isolated neutral F–Cd atom pair, lowest electronic state found, head-on collision, vs. center-of-mass energy / scalar-relativistic CCSD(T) (remark: not checked against measurements) / distance of closest approach r0 at E = 1000 eV 0.4768 angstrom / distance of closest approach r0 at E = 3000 eV 0.3104 angstrom
amorphous In-Ga-O with In:Ga = 1:1, Ga atom (bonded to 5 O at 1.85 to 2.00 Å), quenched sample no. 4, free of defects / LAK on r2SCAN geometries (remark: such values missed their lab check; a learned potential made the glass) / gallium-71 quadrupolar coupling C_Q -13.7 MHz
aqueous-phase reaction of F⁻ with Si(SiH3)3-SiH3 (Si cluster model) that breaks the Si-Si bond, 3 more waters included explicitly, 1 mol dm⁻³ etchant, proceeds directly with no adduct / PBE0-D3(BJ)/SMD//B3LYP-D4 (remark: this method missed its lab check) / largest free energy barrier at 25 °C measured from the reactants or any preceding minimum 137.7 kJ/mol / log10 of the Eyring rate constant per bond (s⁻¹) at 25 °C and 1 M etchant -11.3
ZrCp(NMe2)3 adsorbed on Mo(110), with half a layer of O in threefold hollows (2×1), coverage 0.89 per nm², reacted: split into ZrC9H17N2 (on Mo and O) and C2H6N (on Mo), 1 Zr-N bond opened / r2SCAN+rVV10 (remark: not checked against measurements; other products may be lower) / ΔE_ads, reactive, from the gas phase (exothermic < 0) -3.35 eV
one Cr atom on free-standing monolayer 1T-SnS2 with one S vacancy in the upper face / RPBE on r2SCAN+rVV10 geometries (remark: the same calculation in r2SCAN+rVV10 missed its lab check; a lower state that displaces an atom of the sheet isn't counted) / maximum binding energy over all sites, relative to the free atom (positive = bound) 3.93 eV / most favorable site energy, adatom on the perfect sheet as reference -1.00 eV
180° domain wall on the (110) plane in tetragonal PbTiO3, with a and b clamped to SrTiO3 / PBEsol (remark: the same calculation in r2SCAN+rVV10 missed its lab check) / DW width 2ξ from tanh fit 2.9 angstrom
abstraction reaction MoO2Cl2 + SiH3 → MoO2Cl + SiH3Cl in the gas phase / PW6B95-D3(BJ)//ωB97X-D3(BJ) (remark: the same calculation in ωB97M-V missed its lab check on transition metals' reaction enthalpies) / ΔHr(T = 298 K) -44.9 kJ/mol
layered hexagonal (held flat) AlN with Ga on 16.7% of the cation sites, stress-free, one quasi-random Al40Ga8N48 cell / HSE06 on r2SCAN+rVV10 geometries (remark: this method missed its lab check) / calculated Eg (counting any defect levels) 4.32 eV
the Σ3 (77-2)/(1 1 10)[1-10] asymmetric tilt grain boundary in bcc Ta / r2SCAN + Landauer transport (remark: this method missed its lab check) / RA product 0.601 fΩ m² / mean probability of electron backscattering into the (77-2) grain for incidence from that grain 50.3 % / mean probability of electron backscattering into the (1 1 10) grain for incidence from that grain 51.9 % / Landauer conductance per unit area 0.8505 ×10¹⁵ S/m²
reaction AlCpI* → Al(Cp)* + I* on Al/Sc-terminated Al3Sc(111) / harmonic transition-state theory on r2SCAN+rVV10//rev-vdW-DF2 (remark: the same calculation in rev-vdW-DF2 missed its lab check on barriers) / decadic logarithm of the forward rate coefficient in s⁻¹ at 200 °C 11.7 / decadic logarithm of the forward rate coefficient in s⁻¹ at 300 °C 11.8 / decadic logarithm of the forward rate coefficient in s⁻¹ at 400 °C 11.9 / log10 of the site-normalized backward rate constant in s⁻¹ at unit coverages, 300 °C 9.2
the gas-phase insertion MoO2Cl2 + SiF2 → MoO2(SiClF2)Cl / transition-state theory with Eckart tunneling on PBE0-D3(BJ)//ωB97X-D3(BJ) (remark: the same calculation in ωB97M-V missed its lab check on rates; a lower saddle may exist; may be far slower at low pressure) / log10 of the high-pressure-limit rate constant (cm³ molecule⁻¹ s⁻¹) at 100 °C -14.1 / log10 of the high-pressure-limit rate constant (cm³ molecule⁻¹ s⁻¹) at 200 °C -14.2 / log10 of the high-pressure-limit rate constant (cm³ molecule⁻¹ s⁻¹) at 300 °C -14.3 / log10 of the high-pressure-limit rate constant (cm³ molecule⁻¹ s⁻¹) at 400 °C -14.3
the gas-phase reaction AlH2(NH2) → AlH + NH3 / CCSD(T)//PBE0-D3(BJ) (remark: not checked against measurements) / single-step enthalpy barrier at 298 K 295.2 kJ/mol
a-SiO2 (4.1 OH/nm²), reaction Mo(CO)6 → Mo(CO)5* + CO, simulation cell cross-section 1.45 nm² / r2SCAN+rVV10 (remark: not checked against measurements; one patch of a glass that a learned potential made; the slab has a lower form) / reaction energy from the separated reactants to the adsorbed products 0.15 eV / reaction energy from the separated reactants to the separated products 0.25 eV / energy required to desorb the gaseous product 0.11 eV
vacuum-separated HfO2 (011) slab containing 8 cation planes and constructed from the non-centrosymmetric orthorhombic structure (space group Pca2_1), polar axis along c, bare slab, optimized in-plane lattice constants, areas and face labels from the as-cut cell and its polarization / HSE06 on r2SCAN+rVV10 geometries (remark: not checked against measurements; the film left that phase as it relaxed, and what it became depends on the search) / surface excess energy per unit area relative to the parent crystal, averaged over both sides 0.962 J m-2 / energy measured from that of the bulk P21/c monoclinic structure 351.1 meV per cation / vacuum level on the side the polarization points toward minus that on the opposite side 0.00 eV
ordered Ge0.25Si0.75 in No. 115, Se atom occupying a Ge lattice site (Se_Ge), alloy with ordered site occupancies / r2SCAN with HSE06 band edges (remark: may be too deep; only probably shallow; this method missed its lab check) / (+/0) donor level above the valence band 0.83 eV / (+/0) donor level below the conduction band 0.09 eV
Si(100)-(2×1), with one H on each dimer atom, C atom (in C5H5Ru; bonded to H, 2 C and Ru; one of 5 alike) of the adsorbed product of the step Si-H* + RuCp2 → Si-Ru(C5H5)* + CpH, coverage 0.85 per nm² / r2SCAN ΔSCF on r2SCAN+rVV10 geometries (remark: its lab check passed, but had no case like this; the product may have lower forms; less sure, as electrons probably drifted into a level that the hole pulls down) / C 1s core-electron binding energy (CEBE) from the adsorbate-free substrate's vacuum level on a scale anchored to one measured line 289.74 eV
β-Ga2O3 in C2/m, Mo on Ga's site, on the 4i site with 4 O neighbours at a mean 1.85 Å, with the pure elements as reservoirs / r2SCAN with HSE06 band edges (remark: not checked against measurements) / E_form (EF at midgap) 0.46 eV / favored charge state for the Fermi level at the gap center 2 e
gaseous Co(MeCp), name: (methylcyclopentadienyl)cobalt / B2GP-PLYP-D3(BJ)//ωB97X-D3(BJ) (remark: this method's mean absolute error is over its lab check's limit) / first adiabatic ionization energy 6.88 eV
gallium(III) arsenide (GaAs), Mo atom occupying a Ga lattice site (Mo_Ga), q = -1 / r2SCAN / Mo displacement from the ideal lattice site 0.00 angstrom
polar orthorhombic (Pca21) HfO2 with Sn on 6.25% of the cation sites, stress-free, one quasi-random Hf30Sn2O64 cell, uniform polarization reversal with the polar and spacer layers swapping roles / r2SCAN+rVV10 (remark: this method missed its lab check; real films switch at far lower fields) / intrinsic Ec from the steepest slope of the path (forward) 13.6 MV/cm / intrinsic coercive field from the maximum slope of the switching path, backward 13.6 MV/cm
Si3N4 on Si(001), Si atom (bonded to 2 N at 1.65 to 1.77 Å and 2 Si at 2.38 to 2.40 Å; 1.6 Å from the defect's centre; 1.0 Å into the Si from the interface) at an N dangling bond (backed by two Si) (charge -1; 0.3 Å into the amorphous Si3N4 from the interface) in a stack / HSE06 ΔSCF (remark: atoms' shifts narrowly missed their lab check; one small model of the interface; the frozen core made Si's shifts 12% too large in test molecules) / Si 2p core-level shift relative to the same atom in the defect-free structure -1.02 eV
reaction in which H2O2 oxidizes the Si-Si bond of the silicon model cluster SiF3-Si(SiH3)3 in water, explicit solvation by 3 extra waters, 1 molar etchant, oxidation in more than one elementary step / r2SCAN-D4/SMD//B3LYP-D4 (remark: this method missed its lab check) / largest free energy barrier at 25 °C measured from the reactants or any preceding minimum 27.8 kJ/mol / log10 of the Eyring rate constant per bond (s⁻¹) at 25 °C and 1 M etchant 7.9
a-In2O3, O atom (bonded to 4 In; 3.47 Å from the defect) at interstitial H (charge +1; as a hydroxyl; nearest metals In at 2.5 Å, In at 2.6 Å, In at 2.9 Å, In at 3.1 Å and In at 3.3 Å) / LAK on r2SCAN geometries (remark: such values missed their lab check; a learned potential made the glass; the structure isn't a minimum in HSE06) / C_Q(¹⁷O) 3.27 MHz
a-In–Ga–Zn–O with cation ratio In:Ga:Zn = 1:4:1, Zn atom (bonded to 5 O at 1.91 to 2.41 Å), quenched sample no. 1, free of defects / LAK on r2SCAN geometries (remark: such values missed their lab check; a learned potential made the glass; the sign means little, as η is near 1) / ⁶⁷Zn quadrupolar coupling constant C_Q -24.6 MHz
hcp Ru in P63/mmc / r2SCAN (VASP) (remark: not checked against measurements) / G/A (ballistic) across (0001) 1.68 ×10¹⁵ S/m² / G/A (ballistic) across (10-10) 1.41 ×10¹⁵ S/m² / G/A (ballistic) across (11-20) 1.47 ×10¹⁵ S/m² / G/A (ballistic) across (10-11) 1.61 ×10¹⁵ S/m² / mean ballistic G/A, averaged over all planes 1.62 ×10¹⁵ S/m²
gaseous Cu(OMe)2, name: dimethoxocopper / ωB97M-V//ωB97X-D3(BJ) / Cu 3d character of the added electron's orbital in the geometry-optimised anion 54 % / O 2p character of the added electron's orbital in the geometry-optimised anion 27 % / Cu 4s character of the added electron's orbital in the geometry-optimised anion 12 % / √⟨r²⟩ of the excess-electron orbital at the anion's equilibrium structure 1.5 angstrom
Cu3Au-type Pt3Sc, DFT-r2SCAN optimised crystal structure / PBEsol + Boltzmann transport with a constant mean free path (remark: not checked against measurements) / transverse orbital magnetoresistance Δρ/ρ at Bλ = 100 T nm (averaged over three axes) 0.88 % / transverse orbital magnetoresistance Δρ/ρ at Bλ = 1000 T nm (averaged over three axes) 26 % / orbital contribution to the longitudinal magnetoresistance at Bλ = 100 T nm, averaged over x, y and z 0.53 % / orbital contribution to the longitudinal magnetoresistance at Bλ = 1000 T nm, averaged over x, y and z 19 %
4H-carborundum, missing Si atom (v_Si), 4H polytype, charge -1, spin 3/2, on the hexagonal site of Si, about C3v symmetry, nucleus: C with 4 Si at 1.88 to 1.91 Å, 2.96 Å from the atom with the most spin, mean of 3 alike / HSE06 / smallest-magnitude principal value of the ¹³C hyperfine tensor 4.01 MHz / ¹³C hyperfine tensor eigenvalue with the second-largest absolute value 4.09 MHz / A(¹³C) principal value (largest in magnitude) 7.47 MHz / part of the ¹³C hyperfine constant a_iso due to core-electron spin polarization -1.03 MHz
NiSi in Pnma, Fe on Si's site / PBEsol on r2SCAN geometries (remark: not checked against measurements) / Fe impurity formation energy, referenced to bulk Fe and bulk Si 2.02 eV
a single Ir adatom on Ir(111) / RPBE (remark: the same calculation in r2SCAN+rVV10 missed its lab check on barriers) / minimum activation energy for surface diffusion by hopping 0.367 eV
free-standing HfO2 slab (parent phase: monoclinic P21/c, orientation: (-111), cation layers: 6), 2×1 cell, bare, doped with 1 Si for Hf per 87 Å² cell, dopants in the middle layers / LDA on r2SCAN+rVV10 geometries (remark: not checked against measurements) / reaction energy for Si doping from alpha-cristobalite, expelling monoclinic-phase HfO2 2.119 eV per Si / absolute change in vacuum-level offset upon doping 0.21 eV
nitrogen substituting for oxygen in amorphous gallium zinc oxide with Ga:Zn = 1:1, O site, original bond lengths 1.83 Å (Ga) and 1.97, 2.07, 2.31 Å (Zn) / DD-PBE0 (remark: a learned potential made the glass; not checked against measurements, and a related check on crystals missed; a single hole may be bound too weakly; one site in one model) / correlation energy U 0.33 eV